At the r2SCAN level, Ti on Hf's site next to interstitial H in HfZrO4 (Pc) (polar orthorhombic phase, Hf and Zr in alternate (001) planes, charge 0, C1 symmetry, local vibrational mode: the highest of 3, mainly a stretch of O-H) shows a Δω_harm (H→D at the defect) of -986.7 cm^-1, a ratio of harmonic wavenumbers before and after replacing the H atom in the defect with deuterium of 1.375 and a ¹⁶O → ¹⁸O isotope shift of the harmonic frequency for an O atom 0.97 Å from the defect H atom of -11.3 cm^-1.

According to r2SCAN, Si-site B neighboring Si-site Be in 4H-CSi (4H polytype, charge -1, C1 symmetry, local vibrational mode: the 2nd highest of 3, mostly of atoms other than the defect's B and Be, in a phonon gap) (remark: its lab check passed, but had no case like this) has a ¹¹B→¹⁰B isotope shift of the harmonic frequency for the defect's B atom of 0.7 cm^-1.

According to r2SCAN, Ga-site B neighboring Be at an interstitial site in α-GaN (charge +2, Cs symmetry, local vibrational mode: the 11th highest of 13, in a phonon gap) (remark: its lab check passed, but had no case like this) has a ¹¹B→¹⁰B isotope shift of the harmonic frequency for the defect's B atom of 5.6 cm^-1.

At the r2SCAN level, Mg-site B neighboring Mg-site Ti in MgO (Fm-3m, #225) (charge +3, Cs symmetry, local vibrational mode: the highest of 4) (remark: its lab check passed, but had no case like this) shows a ¹¹B→¹⁰B isotope shift of the harmonic frequency for the defect's B atom of 42.2 cm^-1.